Within r²SCAN, Pd10InGaAs2 in P4/mmm, No. 123 is found to have an enthalpy of formation of -0.52 eV atom⁻¹. Within r²SCAN, Ac2SnO in Cmcm is found to have a bulk modulus of 59 GPa. CeY2Nb3O12 in C2/c, No. 15 was studied in r²SCANh, where its calculated bandgap equals 1.97 eV. CaMg3O4 in R-3m, No. 166 was studied in r²SCAN, where its calculated density equals 3.54 g/cm^3, its energy relative to the most stable decomposition products equals 74 meV/atom and its atomization energy per atom equals 5.28 eV atom⁻¹. Within r²SCAN, the (100) surface of MnPd15S16 in C2/m is found to have a surface energy σ of 0.95 J/m^2. Within r²SCAN, KLiTa4Te3 in P4/mmm, No. 123 is found to have a magnetic moment of 0.00 μ_B/atom. Within HSE06, CsHf4O7N in C2/c, No. 15 is found to have a calculated direct band gap of 5.31 eV. In the lab, Sc2Si2O7 (C2/m) shows a density of 3.39 g/cm³. Within r²SCAN, Sc2Si2O7 in P43212 is found to have a calculated density of 3.64 g/cm^3, an energy relative to the most stable decomposition products of 26 meV/atom and an atomization energy per atom of 6.80 eV atom⁻¹. KNaCa2Gd4Al2Ti2O16 in Cmm2, No. 35 was studied in HSE06, where its calculated direct band gap equals 3.83 eV. In4SbAs3 in P-43m, No. 215 was studied in r²SCAN+rVV10, where its bulk modulus equals 56 GPa. Zr3Te2 in I4/mmm, No. 139 was studied in optB86b-vdW, where its enthalpy of formation equals -0.74 eV atom⁻¹. Within r²SCAN, ZrFeSb in F-43m, No. 216 is found to have an enthalpy of formation of -0.43 eV atom⁻¹. YRh5 (20-21) in P6/mmm, No. 191 was studied in r²SCAN, where its vacuum work function equals 4.26 eV. ScPtGe in Pnma, No. 62 was studied in r²SCAN, where its G equals 53 GPa and its Young's modulus of elasticity equals 142 GPa. Within r²SCAN+rVV10, KNaBiS2 in Pc is found to have a bulk modulus of 21 GPa. Within r²SCAN+U, VSiO(PO4)2 in P-1 is found to have a bulk modulus of 27 GPa. Within r²SCAN+rVV10, AcNbO4 in Cmc2_1, No. 36 is found to have a magnetic moment of 0.00 μ_B/atom. Within r²SCAN, TiTaAl2 in Pmmn, No. 59 is found to have a vF (rms) of 3.96 10⁵ m/s, an unscreened plasma frequency along a of 5.06 eV, a plasma frequency ωp along b of 3.05 eV and a plasma frequency for light polarized along c of 3.49 eV. SiSe in Cmc2_1, No. 36 was studied in r²SCAN+rVV10, where its bulk modulus equals 30 GPa. Within r²SCAN, Ni3Zn2B in P4_132, No. 213 is found to have a calculated bandgap of 0.00 eV. Within r²SCAN, AgScSCl2 in P21/m is found to have a mean atomic volume of 23.9 A^3/atom. Within r²SCAN, NbCo2Zn in Fm-3m, No. 225 is found to have an enthalpy of formation of -0.18 eV atom⁻¹. Within r²SCAN, ZrMnGe in P63mc is found to have a calculated density of 7.08 g/cm^3, an energy relative to the most stable decomposition products of 208 meV/atom, an atomization energy per atom of 4.77 eV atom⁻¹ and an electronic DOS g(EF) of 0.44 per eV per atom. Within r²SCAN, Ca4Sc7ZrO16 (0 0 1) in Pmc2_1, No. 26 is found to have a surface energy σ of 1.26 J/m^2. Co4Mn9O26 in C2/c was studied in r²SCAN+U+rVV10, where its calculated density equals 4.56 g/cm^3 and its energy relative to the most stable decomposition products equals 125 meV/atom. Within r²SCAN, Gd25Rh53 in P-6m2 (remark: the magnetic order is undecided) is found to have a magnetic moment of 2.25 μ_B/atom. MoO(OH) in I4/m was studied in r²SCAN+U, where its mean atomic volume equals 11.9 A^3/atom. HoMoO4Cl (0 0 1) in C2/m, No. 12 was studied in r²SCAN, where its surface energy σ equals 0.34 J/m^2. Within r²SCAN, MoIrPt2 in C2/m, No. 12 is found to have an enthalpy of formation of -0.26 eV atom⁻¹. MgB4 in Pnma, No. 62 was studied in G0W0@r²SCAN, where its calculated fundamental band gap from G₀W₀ equals 0.79 eV. Mg3Si2Te6 in P-31c, No. 163 was studied in r²SCAN+rVV10, where its bulk modulus equals 36 GPa. Within r²SCAN, Al5Ge in Cmmm, No. 65 is found to have a G of 23 GPa and a Young's modulus of elasticity of 62 GPa.